Calculated properties

| compound | space group | method | result |
|---|---|---|---|
| niobium(IV) oxide (NbO2) | C2 | r2SCAN | lightness (L*) 54; CIELAB a* -7; b* coordinate in CIELAB colour space 5; C* 8 |
| Gd2B5 | P2_1/c | r2SCAN | real permittivity ε′ at 633 nm 4.8; ε_2 at 633 nm 15 |
| SrAu2Zn9 | I4_1/amd | r2SCAN | bare Drude plasma energy 4.04 eV; minimum Drude plasma frequency over polarization directions 3.24 eV; energy of the lowest plasmon mode 11.09 eV; plasmonic quality factor −ε_1/ε_2 at 633 nm 0.50; solar absorptance of an opaque sample 30 %; light transmittance τ_v of a 10 nm layer 17 % |
| Li2Ca3Al | P-3m1 | r2SCAN | V/N 29 Å^3/atom |
| LuRhIn | Pnma | r2SCAN | formation energy -0.8 eV per atom |
| K3La2NdO6 | C2/m | r2SCAN shifted to the HSE06 gap | long-wavelength refractive index 1.84; high-frequency dielectric constant ε_∞ 3.37; refractive index at 589 nm 1.87; double refraction at long wavelengths 0.093; birefringence (λ = 589 nm) 0.101; reciprocal dispersive power 36 |
| VRh5Al4 | P4/mmm | r2SCAN | shear modulus μ 102 GPa; tensile modulus 263 GPa; Poisson ratio 0.29; volumetric mass density 8.39 g/cc; B 213 GPa; A_U 0.93 |
| Ca6As2NS | P21/c | r2SCAN | mean atoms-in-molecules (AIM) basin volume for Ca 15.3 Å3; mean atoms-in-molecules (AIM) basin volume for As 47.5 Å3; mean atoms-in-molecules (AIM) basin volume for N 22.5 Å3; mean atoms-in-molecules (AIM) basin volume for S 33.8 Å3 |